Q: What does DFT (LDA) give for the neutral V_{La} defect (next to 1 La, 12 Ni and 3 Y) in La3YNi8 (Cm) (36-atom cell, from the pure elements) (remark: doubtful: it includes the strain energy of another functional's geometry)?
A: The formation energy is 0.2 eV.

Q: What does PET-OMAD-S (machine-learned potential) give for the neutral V_{Ga} defect (site 1 of 6) in Ga4AsSb3 (Cm) (32-atom cell, from the pure elements)?
A: The formation energy is 2.0 eV.

Task: estimate the vdW-DF-cx result for the neutral V_{Au} defect (next to 3 Ca, 1 Ga and 5 Mg) in Ca2Mg3Au2Ga (Cm) (48-atom cell, from the pure elements) (remark: doubtful: it includes the strain energy of another functional's geometry).
Answer: formation energy 2.1 eV

Task: estimate the DFT-r2SCAN result for the neutral Mg_{Cu} defect in MgIrCu2 (P4/mmm) (32-atom cell, from the pure elements).
Answer: formation energy -0.2 eV

Task: estimate the AM05 result for a neutral In interstitial in In7AlSb8 (Amm2) (32-atom cell, from the pure elements) (remark: doubtful: it includes the strain energy of another functional's geometry).
Answer: formation energy 1.6 eV

Q: What does DFT-HSE06 give for a neutral Cr vacancy in CrAu3 (I4/mmm) (32-atom cell, Au-rich) (remark: doubtful: it includes the strain energy of another functional's geometry)?
A: The formation energy is 0.5 eV.

Task: estimate the DFT-PBEsol result for a neutral Ag vacancy (site 1 of 2) in Ag2MnAlS4 (I-4) (32-atom cell, from the pure elements).
Answer: formation energy 0.8 eV

Task: estimate the DFT-PBEsol result for the neutral Co_{Rh} defect in RhCo2Al3 (P4/mmm) (24-atom cell, from the pure elements).
Answer: formation energy 1.0 eV

Task: estimate the DFT-r2SCAN result for the neutral Zn_{Mg} defect (site 2 of 2) in Mg3ZnO4 (C2/c) (32-atom cell, from the pure elements).
Answer: formation energy 2.9 eV

Q: What does PET-OMat-S (machine-learned potential) give for the neutral In_{i} defect in In6AlAs5Sb2 (P1) (28-atom cell, from the pure elements)?
A: The formation energy is 1.8 eV.

Task: estimate the PET-OMat-S (machine-learned potential) result for the neutral V_{C} defect (site 1 of 2) in HfTi7C2N2 (Pmm2) (36-atom cell, from the pure elements).
Answer: formation energy 2.5 eV

Task: estimate the TM result for a neutral Ru vacancy (site 2 of 2) in LaBiRu2O6 (R3) (30-atom cell, from the pure elements) (remark: doubtful: it includes the strain energy of another functional's geometry).
Answer: formation energy -0.2 eV

Q: What does MACE-MPA-0 (machine-learned potential) give for the neutral As_{Al} defect (site 3 of 5) in InAl7As8 (Pmm2) (32-atom cell, from the pure elements)?
A: The formation energy is 1.9 eV.

Q: What does PET-MAD-S 1.6 (machine-learned potential) give for the neutral V_{Pb} defect (site 1 of 2) in Pb2CdSnTe4 (R3m) (32-atom cell, from the pure elements)?
A: The formation energy is 1.2 eV.

Task: estimate the DFT-PBEsol result for the neutral V_{Ag} defect (site 3 of 4) in Ag4Al3 (P1) (28-atom cell, Al-rich).
Answer: formation energy 0.6 eV

Task: estimate the LAK result for the neutral V_{K} defect in KPbIrH6 (P3m1) (72-atom cell, from the pure elements) (remark: doubtful: it includes the strain energy of another functional's geometry).
Answer: formation energy 3.2 eV

Task: estimate the DFT-HSE06 result for the neutral Cl_{S} defect in a sheet of AlSCl (36-atom cell, from the pure elements) (remark: doubtful: it includes the strain energy of another functional's geometry).
Answer: formation energy 2.6 eV

Q: What does DFT-HSE06 give for the neutral Si_{Pd} defect (11-fold site) in YPd5Si (P4/mmm) (28-atom cell, from the pure elements) (remark: doubtful: it includes the strain energy of another functional's geometry)?
A: The formation energy is 2.2 eV.

Task: estimate the DFT-r2SCAN result for a neutral Y-on-Ga antisite (site 2 of 2) in YSc2GaN4 (R3m) (48-atom cell, from the pure elements).
Answer: formation energy -3.0 eV

Q: What does DFT-r2SCAN give for a neutral H interstitial in SrSc2TiO6 (Pmn21) (40-atom cell, from the pure elements)?
A: The formation energy is 1.1 eV.

Task: estimate the DFT-PBEsol result for the neutral Mg_{Pt} defect (site 2 of 3) in Mg2Pt5Au (Pbam) (32-atom cell, from the pure elements).
Answer: formation energy -0.8 eV

Q: What does DFT-PBEsol give for the neutral V_{Cd} defect (site 3 of 3) in Pb4Cd3SnSe8 (Pm) (32-atom cell, from the pure elements)?
A: The formation energy is 1.1 eV.

Task: estimate the PET-OMAD-S (machine-learned potential) result for the neutral V_{Si} defect in Ba3Ge2Si2 (Immm) (35-atom cell, from the pure elements).
Answer: formation energy 0.7 eV

Task: estimate the DFT-HSE06 result for the neutral N_{i} defect in LaRuPd2Al4 (R-3m) (32-atom cell, from the pure elements) (remark: doubtful: it includes the strain energy of another functional's geometry).
Answer: formation energy -1.2 eV

Task: estimate the DFT-HSE06 result for the neutral V_{O} defect (next to 1 Cd, 3 Mg and 2 Zn) in Mg2CdZnO4 (P4/mmm) (32-atom cell, from the pure elements) (remark: doubtful: it includes the strain energy of another functional's geometry).
Answer: formation energy 4.6 eV

Q: What does SevenNet-0 (machine-learned potential) give for a neutral F interstitial in LiBaP (P63/mmc) (24-atom cell, from the pure elements)?
A: The formation energy is -4.2 eV.

Q: What does DFT-HSE06 give for the neutral V_{Ta} defect in ZrTa2Ir9 (P4/mmm) (24-atom cell, from the pure elements) (remark: doubtful: it includes the strain energy of another functional's geometry)?
A: The formation energy is 6.9 eV.

Task: estimate the DFT-r2SCAN result for the neutral O_{i} defect in ordered spinel LiAl5O8 (56-atom cell, from the pure elements).
Answer: formation energy 3.0 eV

Q: What does DFT (LDA) give for the neutral F_{i} defect in WMoSe4 (P-6m2) (24-atom cell, from the pure elements) (remark: doubtful: it includes the strain energy of another functional's geometry)?
A: The formation energy is -0.7 eV.

Q: What does rev-vdW-DF2 give for a neutral Sb vacancy (site 1 of 3) in Ca2Rh3CuSb4 (P-4m2) (30-atom cell, from the pure elements) (remark: doubtful: it includes the strain energy of another functional's geometry)?
A: The formation energy is 1.2 eV.

Task: estimate the DFT (LDA) result for the neutral Pt_{Mg} defect in MgHfPtPd (F-43m) (32-atom cell, from the pure elements) (remark: doubtful: it includes the strain energy of another functional's geometry).
Answer: formation energy 0.3 eV

Task: estimate the SOGGA result for a neutral W vacancy (next to 8 W) in NbW4Mo (P3m1) (36-atom cell, from the pure elements) (remark: doubtful: it includes the strain energy of another functional's geometry).
Answer: formation energy 4.8 eV